Calculated properties

Cu2 Mg1 Sc1 [Fm-3m]; r²SCAN; formation energy: -0.21 eV/atom